Computed values

Q: What does r2SCAN give for Cs6BiSbTe6 (space group R3m)?
A: The median optical transition energy is 4.808 eV.

Q: What does HSE06+D3 give for α-CO ([001] axis strained by -3.6%, remaining dimensions unchanged)?
A: The median optical transition energy is 12.63 eV, the strain energy is 2.021 meV per atom and the uniaxial stress σ (positive in tension) is -0.160 GPa.

Task: estimate the rev-vdW-DF2 result for 4H-SnS2 (space group P63mc).
Answer: median optical transition energy 4.830 eV

Q: What does PBEsol give for AgAlO<sub>8</sub>S<sub>2</sub> (space group #12)?
A: The median optical transition energy is 11.29 eV.